Computed values

Compound & Space group & Method & Result \\
\hline
cubic IrPTe & P213 & r2SCAN meta-GGA & energy offset between the first and second valence bands 0.25 eV \\
orthorhombic LaI2Cl & Cmcm & r²SCAN+rVV10 & I NQCC (absolute value) 126 MHz; highest-frequency I NQR line 33.8 MHz; electric field gradient V_zz at Cl -5.43 ×10²¹ V/m²; chlorine electric field gradient (EFG) asymmetry parameter 0.25; Cl NQCC (absolute value) 10.7 MHz; highest-frequency Cl NQR line 5.42 MHz \\
rhombohedral CaPt6Ga12 & R-3m & r2SCAN meta-GGA & Pt–Ga nearest-neighbor distance 2.51 angstrom; Ca–Ga nearest-neighbor distance 3.18 angstrom \\
MgZrAgAu & F-43m & r2SCAN meta-GGA & bulk modulus K 115 GPa \\